Crystal & Symmetry & Theory & Magnetisation μ_0M [T] & P(E_F) [%] \\
\hline
BiWO4 & Cmcm & r²SCAN+U & 0.14 & 100 \\